Computed values

r²SCAN+rVV10//rev-vdW-DF2 predicts that the reaction Ru(cymene)(chd)* → Ru(chd)* + cymene* on Ru(10-15) precovered with 11.8 H per nm² (1.69 nm² cell, chd: 1,3-cyclohexadiene, cymene: p-cymene) (remark: the same calculation in rev-vdW-DF2 missed its lab check on clean surfaces' barriers; the barrier may be far too high, as the path may not begin at the reactant's lowest pose; the barrier may be far too high, as the top wasn't joined to the reactant; no saddle, as the path falls straight to the products) has an energy of the highest point on the proposed path relative to the gas-phase reactant of -3.60 eV. PBEsol ΔSCF on r²SCAN+rVV10 geometries predicts that a surface O atom (bonded to H and Si, and to Zr of the adsorbate; donating an H bond to O; level with the adsorbate-free surface's top heavy atom) beside intact adsorbed ZrCl4 on α-quartz SiO₂(101̄0) with 7.6 vicinal silanols per nm² (coverage = 0.76/nm2) (remark: its lab check passed, but had no case like this) has an O 1s BE (vs. E_vac of the adsorbate-free surface, one-point calibration to experiment) of 538.62 eV and an O 1s CLS relative to the substrate component of 0.55 eV. harmonic transition-state theory on r²SCAN+rVV10//rev-vdW-DF2 predicts that the reaction Ni(cyclo[C(CHCH3)CHCHCHCH])(EtCp)* → Ni(EtCp)* + cyclo[C(CHCH3)CHCHCHCH]* on Ni-terminated δ-Ni2Si(100) (axes b < a < c) (remark: the same calculation in rev-vdW-DF2 missed its lab check on barriers; an adsorbate's ring lies on the surface, and has nearly left its metal; the saddle has no imaginary mode on a rigid slab; the barrier may be too low, as DFT didn't follow the whole path) has a log₁₀ of the forward rate constant kf (s⁻¹) at 200 °C of 7.2, a log₁₀ of the forward rate constant kf (s⁻¹) at 300 °C of 8.2 and a log₁₀ of the forward rate constant kf (s⁻¹) at 400 °C of 8.8. r²SCAN+rVV10 on rescaled rev-vdW-DF2 geometries predicts that Hf_Ta in ε-TaN(101̄1) (N termination, site depth 3.7 Å) (remark: the same calculation in rev-vdW-DF2 missed its lab check on pure metals) has an E_f(Hf_Ta) with respect to solid Hf and Ta of -1.36 eV. DD-PBE0 on HSE06 geometries gives Y on Hf's site next to a vacancy of O in HfZrO4 (Pc) (polar orthorhombic phase, Hf and Zr in alternate (001) planes, charge 0, spin 1/2, on the O site with 2 Hf and 1 Zr at a mean 2.11 Å, about C1 symmetry, nucleus: Zr with 6 O at 2.03 to 2.22 Å, with the most spin) (remark: the isotropic part lacks core polarization) a Zr-91 spin-dipolar hyperfine constant A_dip (A∥ = A_iso + 2A_dip) of -12.9 MHz. r2SCAN predicts that an O atom (bonded to 2 Ga and 1 Zn at 1.82 to 1.91 Å) in amorphous gallium zinc oxide with an atomic Ga:Zn ratio of 2:1 (no defects, quench #8) (remark: such values missed their lab check; a learned potential made the glass) has a ¹⁷O quadrupole coupling constant (C_Q) of 4.46 MHz and a quadrupole asymmetry parameter η of 0.46. r2SCAN predicts that a cadmium–tellurium divacancy in cadmium telluride (q = 0) has an average Bader charge of 3 Te atoms 3.3 Å from the defect center of -0.53 e, an average Bader charge of 3 Cd atoms 4.2 Å from the defect center of 0.57 e, an average Bader charge of 6 Cd atoms 4.8 Å from the defect center of 0.58 e, an average Bader charge of 3 Cd atoms 5.7 Å from the defect center of 0.59 e and a Q_Te (Bader, single atom at r = 5.9 Å from the defect centre) of -0.59 e. r2SCAN predicts that a free-standing (110) slab, 1.69 nm thick, of cubic Al₂Sc intermetallic (Fd3̄m) (thickness 13 atomic layers, two Al-terminated surfaces, T = 300 K, I ∥ [11̄0]) (remark: not checked against measurements) has a ballistic conductance per unit width G/W of 9.29 G₀/nm, a ballistic conductance normalised to cross-sectional area of 0.425 ×10¹⁵ S/m², a ballistic conductance per area normalized to the bulk value of 0.782 and a conductivity normalised by its bulk value at the same constant τ of 0.627. r2SCAN predicts that a Ga atom (bonded to 4 O at 1.84 to 1.93 Å) in amorphous In-Ga oxide (In:Ga = 1:2) (defect-free, quenched sample 8) (remark: such values missed their lab check; a learned potential made the glass) has a nuclear quadrupole coupling constant C_Q of ⁷¹Ga of 21.3 MHz and a quadrupole asymmetry parameter η of 0.54. RPBE//r²SCAN+rVV10 gives the reaction C2H5* + H* → C2H6(g) (recombinative desorption) at two top atoms that face each other across a trough (In-C2H5 and As-H) on otherwise clean InAs(110) (1.57 nm² cell) (remark: r2SCAN+rVV10 missed its lab check on barriers) a barrier height of 0.96 eV and a ΔE‡_rev (adsorbed products) of 2.08 eV. HSE06 on r²SCAN geometries predicts that MgZnO2 (Pmc21) with W on 6.25% of the Zn sites (1.3×10²¹ cm⁻³) (ordered alloy, periodic array of neutral dopants, at the undoped r2SCAN lattice, site symmetry 1, no spin-orbit coupling) (remark: not checked against measurements; another form is close in energy, and other methods may prefer it) has a calculated mean energy of the second-lowest majority-spin W d level in the gap above the valence band edge of 2.44 eV, a calculated bottom of the second-lowest majority-spin W d level in the gap (above the valence band edge) of 2.42 eV, a calculated top of the second-lowest majority-spin W d level in the gap (above the valence band edge) of 2.48 eV, a filling of the second majority-spin W d level in the gap, counted from the bottom of 100 % and a share on W of the second-lowest majority-spin W d level in the gap of 31 %. r²SCAN ΔSCF gives an added O atom (bonded to 6 Ti at 2.19 to 2.21 Å; 4.3 Å into the electrode from the electrode's outer plane) at O on N's site (4.3 Å into the electrode from the electrode's outer plane) in a stack of sandwich of non-crystalline ZrO₂ between TiN(001) slabs (oxygen content raised by 5.2 atoms per nm²) (remark: atoms' shifts narrowly missed their lab check; one small model of the interface; the shift's zero is unsure by a few tenths of an eV; includes this model's interface dipole) an O 1s binding energy minus its average over sites 3 to 5.5 Å from the metal in amorphous ZrO₂ without the defect of 1.58 eV. r²SCAN+rVV10 on rev-vdW-DF2 geometries gives an ordered monolayer of the thiol C4H10S (R-SH → RS* + ½ H2, R = butyl) on unmodified RuAl (110) surface (coverage 5.32 molecules nm⁻², 2 per surface cell) (remark: this kind of calculation missed its lab check; r2SCAN+rVV10's magnetism here may be an artefact; such changes were mostly too negative) a WF shift vs. uncoated substrate of -1.42 eV. r²SCAN+rVV10 gives Gd-doped polar orthorhombic HfO₂ (Pca2₁) with Gd on 12.5% of cation sites and charge-compensating vacancies on 3.12% of O sites ((111)-oriented film at 0% epitaxial strain, biaxial, one Hf₂₈Gd₄O₆₂ special quasirandom structure, uniform switching through the t-phase) (remark: this method missed its lab check; the tetragonal structure is distorted; real films switch at far lower fields) an intrinsic coercive field for forward switching, from the steepest slope of the energy path of 15.4 MV/cm and a theoretical intrinsic coercivity from the steepest slope of the polarization-reversal path, backward of 8.0 MV/cm. r²SCAN with spin–orbit coupling gives Pd3Be (Cmcm) (remark: not checked against measurements) a ballistic conductance per unit area across the (111) plane of 0.684 ×10¹⁵ S/m² and an average Sharvin conductance per unit area over all plane orientations of 0.621 ×10¹⁵ S/m². r²SCAN+rVV10 predicts that vacancy-compensated C-doped Hf₀.₅Zr₀.₅O₂ (monoclinic, P21/c) with 1.56% C on anion sites and 1.56% vacancies on O sites (σ = 0, single SQS configuration, Hf₁₆Zr₁₆CO₆₂) has a mean Bader charge on Hf atoms of 2.70 e, a mean Bader charge on Zr atoms of 2.66 e, a mean Bader charge on O atoms of -1.35 e and a mean Bader charge on C atoms of -1.96 e.